{"formula": "ZrN", "sg": "Fm-3m, No. 225", "case": "interstitial Br (Br_i) diffusion, host N pushed off its site and replaced by Br in the relaxed initial state", "xc": "PBEsol + harmonic transition-state theory on rescaled r²SCAN geometries and vibrations", "remark": "not checked against measurements; the small cell strains the interstitial, raising its energy; the small cell strains the saddle, raising its energy; most of the impurity would be trapped at vacancies, so a measured diffusivity would be lower", "base-10 logarithm of the diffusivity D (m²/s) at 100 °C": -44.7, "base-10 logarithm of the diffusivity D (m²/s) at 400 °C": -28.0, "base-10 logarithm of the diffusivity D (m²/s) at 800 °C": -20.2, "activation energy for diffusion from the Arrhenius slope at 400 °C [eV]": 2.78, "log₁₀ of the diffusivity prefactor in m²/s at 400 °C": -7.2}
{"formula": "IrO2", "sg": "P42/mnm, No. 136", "case": "interstitial C (C_i) diffusion, in its stable configuration C displaces O and occupies its site, along [001], where diffusion is fastest", "xc": "r²SCAN+rVV10 + harmonic transition-state theory on rescaled r²SCAN geometries and vibrations", "remark": "not checked against measurements; most of the impurity would be trapped at vacancies, so a measured diffusivity would be lower", "base-10 logarithm of the diffusivity D (m²/s) at 100 °C": -30.6, "base-10 logarithm of the diffusivity D (m²/s) at 400 °C": -20.0, "base-10 logarithm of the diffusivity D (m²/s) at 800 °C": -15.1, "activation energy for diffusion from the Arrhenius slope at 400 °C [eV]": 1.75, "log₁₀ of the diffusivity prefactor in m²/s at 400 °C": -6.9}
{"formula": "Re", "sg": "P63/mmc", "case": "N migration by the interstitial mechanism, in the fastest direction, along [001]", "xc": "PBEsol + harmonic transition-state theory on rescaled r²SCAN geometries and vibrations", "remark": "the same calculation in r2SCAN missed its lab check on diffusivities", "base-10 logarithm of the diffusivity D (m²/s) at 100 °C": -33.2, "base-10 logarithm of the diffusivity D (m²/s) at 400 °C": -20.8, "base-10 logarithm of the diffusivity D (m²/s) at 800 °C": -15.0, "activation energy for diffusion from the Arrhenius slope at 400 °C [eV]": 2.08, "log₁₀ of the diffusivity prefactor in m²/s at 400 °C": -5.3}
{"formula": "additional S atom in a-Ta36Si14N50", "case": "avg. over cells, w/o tunneling", "xc": "RPBE + harmonic transition-state theory on rescaled r²SCAN geometries and vibrations", "remark": "not checked against measurements; a cell of the glass isn't fully settled; the settled glass's own saddles weren't calculated, which makes the barrier unsure; a most stable site has a host atom moved to another place, and a lower one may have been missed; mostly host atoms move at a saddle, so the prefactor is poor; leaves out a cell with no converged saddle; for H in metallic glasses such barriers are mostly above the measured ones; a learned potential made the glass; may be off by several orders of magnitude", "decimal logarithm of diffusivity D in m²·s⁻¹ at T = 25 °C": -65.9, "decimal logarithm of diffusivity D in m²·s⁻¹ at T = 100 °C": -54.0, "decimal logarithm of diffusivity D in m²·s⁻¹ at T = 400 °C": -33.0}
{"formula": "WC", "sg": "P-6m2, No. 187", "case": "interstitial F (F_i) diffusion, kick-out path with F replacing lattice C, slowest axis, lying in the (001) plane", "xc": "RPBE + harmonic transition-state theory on rescaled r²SCAN geometries and vibrations", "remark": "not checked against measurements; a lower path may have been missed; most of the impurity would be trapped at vacancies, so a measured diffusivity would be lower", "base-10 logarithm of the diffusivity D (m²/s) at 100 °C": -49.5, "base-10 logarithm of the diffusivity D (m²/s) at 400 °C": -30.0, "base-10 logarithm of the diffusivity D (m²/s) at 800 °C": -20.9, "activation energy for diffusion from the Arrhenius slope at 400 °C [eV]": 3.24, "log₁₀ of the diffusivity prefactor in m²/s at 400 °C": -5.7}
{"formula": "TiSi2", "sg": "Cmcm, No. 63", "case": "interstitial P (P_i) diffusion, in its stable configuration P displaces Si and occupies its site, along [001], where diffusion is fastest", "xc": "PBEsol + harmonic transition-state theory on rescaled r²SCAN geometries and vibrations", "remark": "not checked against measurements; the lowest interstitial has a host atom off its site, which may take a high barrier to reach; in the undisturbed crystal it would dissolve less, bind to vacancies more strongly and perhaps move faster; one saddle of the network is mostly a move of host atoms, with an assumed prefactor; a lower path may have been missed; most of the impurity would be trapped at vacancies, so a measured diffusivity would be lower; reaching this path from the most stable site may cost more", "base-10 logarithm of the diffusivity D (m²/s) at 100 °C": -17.6, "base-10 logarithm of the diffusivity D (m²/s) at 400 °C": -13.1, "base-10 logarithm of the diffusivity D (m²/s) at 800 °C": -11.0, "activation energy for diffusion from the Arrhenius slope at 400 °C [eV]": 0.75, "log₁₀ of the diffusivity prefactor in m²/s at 400 °C": -7.4}
{"formula": "TiB2", "sg": "P6/mmm, No. 191", "case": "interstitial N (N_i) diffusion, slowest axis, ∥ (001) plane", "xc": "r²SCAN + harmonic transition-state theory", "remark": "not checked against measurements; one hop wasn't confirmed by a DFT saddle, so a barrier may be higher; most of the impurity would be trapped at vacancies, so a measured diffusivity would be lower; reaching this path from the most stable site may cost more", "base-10 logarithm of the diffusivity D (m²/s) at 100 °C": -12.7, "base-10 logarithm of the diffusivity D (m²/s) at 400 °C": -10.5, "base-10 logarithm of the diffusivity D (m²/s) at 800 °C": -9.5, "activation energy for diffusion from the Arrhenius slope at 400 °C [eV]": 0.36, "log₁₀ of the diffusivity prefactor in m²/s at 400 °C": -7.8}
{"formula": "V", "sg": "Im-3m, No. 229", "case": "interstitial Cl (Cl_i) diffusion", "xc": "PBEsol + harmonic transition-state theory on rescaled r²SCAN geometries and vibrations", "remark": "not checked against measurements; run without spin, though r2SCAN would give the crystal moments", "base-10 logarithm of the diffusivity D (m²/s) at 100 °C": -16.4, "base-10 logarithm of the diffusivity D (m²/s) at 400 °C": -12.1, "base-10 logarithm of the diffusivity D (m²/s) at 800 °C": -10.1, "activation energy for diffusion from the Arrhenius slope at 400 °C [eV]": 0.71, "log₁₀ of the diffusivity prefactor in m²/s at 400 °C": -6.8}
{"formula": "TaB2", "sg": "P6/mmm, No. 191", "case": "interstitial F (F_i) diffusion, direction of minimum diffusion coefficient: [001]", "xc": "r²SCAN+rVV10 + harmonic transition-state theory on rescaled r²SCAN geometries and vibrations", "remark": "not checked against measurements; the real crystal is probably full of vacancies, unlike this ideal one; most of the impurity would be trapped at vacancies, so a measured diffusivity would be lower", "base-10 logarithm of the diffusivity D (m²/s) at 100 °C": -21.3, "base-10 logarithm of the diffusivity D (m²/s) at 400 °C": -14.4, "base-10 logarithm of the diffusivity D (m²/s) at 800 °C": -11.1, "activation energy for diffusion from the Arrhenius slope at 400 °C [eV]": 1.15, "log₁₀ of the diffusivity prefactor in m²/s at 400 °C": -5.7}
{"formula": "NbC", "sg": "Fm-3m, No. 225", "case": "interstitial O (O_i) diffusion, host C pushed off its site and replaced by O in the relaxed initial state", "xc": "r²SCAN+rVV10 + harmonic transition-state theory on rescaled r²SCAN geometries and vibrations", "remark": "not checked against measurements; most of the impurity would be trapped at vacancies, so a measured diffusivity would be lower; reaching this path from the most stable site may cost more", "base-10 logarithm of the diffusivity D (m²/s) at 100 °C": -26.3, "base-10 logarithm of the diffusivity D (m²/s) at 400 °C": -18.1, "base-10 logarithm of the diffusivity D (m²/s) at 800 °C": -14.4, "activation energy for diffusion from the Arrhenius slope at 400 °C [eV]": 1.34, "log₁₀ of the diffusivity prefactor in m²/s at 400 °C": -8.1}
{"formula": "W2C", "sg": "P-31m, No. 162", "case": "interstitial F (F_i) diffusion, along the fastest diffusion direction, in the (001) plane", "xc": "r²SCAN + harmonic transition-state theory", "remark": "not checked against measurements; most of the impurity would be trapped at vacancies, so a measured diffusivity would be lower; reaching this path from the most stable site may cost more", "base-10 logarithm of the diffusivity D (m²/s) at 100 °C": -24.6, "base-10 logarithm of the diffusivity D (m²/s) at 400 °C": -16.6, "base-10 logarithm of the diffusivity D (m²/s) at 800 °C": -12.9, "activation energy for diffusion from the Arrhenius slope at 400 °C [eV]": 1.33, "log₁₀ of the diffusivity prefactor in m²/s at 400 °C": -6.6}
{"formula": "RuO2", "sg": "P42/mnm", "case": "He migration by the interstitial mechanism, in the fastest direction, along [001]", "xc": "PBEsol + harmonic transition-state theory on rescaled r²SCAN geometries and vibrations", "remark": "not checked against measurements; run without spin, though r2SCAN would give the crystal moments; rough, as the barrier is comparable to kT", "base-10 logarithm of the diffusivity D (m²/s) at 100 °C": -7.8, "base-10 logarithm of the diffusivity D (m²/s) at 400 °C": -7.4, "base-10 logarithm of the diffusivity D (m²/s) at 800 °C": -7.2, "activation energy for diffusion from the Arrhenius slope at 400 °C [eV]": 0.07, "log₁₀ of the diffusivity prefactor in m²/s at 400 °C": -6.8}
{"formula": "MoP", "sg": "P-6m2, No. 187", "case": "interstitial O (O_i) diffusion, highest-D direction, nearly independent of orientation", "xc": "r²SCAN+rVV10 + harmonic transition-state theory on rescaled r²SCAN geometries and vibrations", "remark": "not checked against measurements", "base-10 logarithm of the diffusivity D (m²/s) at 100 °C": -37.7, "base-10 logarithm of the diffusivity D (m²/s) at 400 °C": -23.4, "base-10 logarithm of the diffusivity D (m²/s) at 800 °C": -16.7, "activation energy for diffusion from the Arrhenius slope at 400 °C [eV]": 2.39, "log₁₀ of the diffusivity prefactor in m²/s at 400 °C": -5.5}
{"formula": "additional Cl atom in a-Ru72B28", "case": "avg. over cells, w/o tunneling", "xc": "r²SCAN + harmonic transition-state theory", "remark": "not checked against measurements; a most stable site has a host atom moved to another place, and a lower one may have been missed; one hop may have a higher saddle; mostly host atoms move at a saddle, so the prefactor is poor; leaves out a cell with no converged saddle; for H in metallic glasses such barriers are mostly above the measured ones; a learned potential made the glass; may be off by several orders of magnitude", "decimal logarithm of diffusivity D in m²·s⁻¹ at T = 25 °C": -51.8, "decimal logarithm of diffusivity D in m²·s⁻¹ at T = 100 °C": -42.8, "decimal logarithm of diffusivity D in m²·s⁻¹ at T = 400 °C": -26.8}
{"formula": "additional F atom in a-Ta75Si25", "case": "avg. over cells, w/o tunneling", "xc": "RPBE + harmonic transition-state theory on rescaled r²SCAN geometries and vibrations", "remark": "not checked against measurements; a most stable site has a host atom moved to another place, and a lower one may have been missed; for H in metallic glasses such barriers are mostly above the measured ones; a learned potential made the glass; may be off by several orders of magnitude", "decimal logarithm of diffusivity D in m²·s⁻¹ at T = 25 °C": -31.3, "decimal logarithm of diffusivity D in m²·s⁻¹ at T = 100 °C": -26.4, "decimal logarithm of diffusivity D in m²·s⁻¹ at T = 400 °C": -17.6}
{"formula": "NbSi2", "sg": "P6222, No. 180", "case": "interstitial B (B_i) diffusion, along the fastest diffusion direction, in the (001) plane", "xc": "RPBE + harmonic transition-state theory on rescaled r²SCAN geometries and vibrations", "remark": "not checked against measurements", "base-10 logarithm of the diffusivity D (m²/s) at 100 °C": -33.2, "base-10 logarithm of the diffusivity D (m²/s) at 400 °C": -20.9, "base-10 logarithm of the diffusivity D (m²/s) at 800 °C": -15.2, "activation energy for diffusion from the Arrhenius slope at 400 °C [eV]": 2.04, "log₁₀ of the diffusivity prefactor in m²/s at 400 °C": -5.7}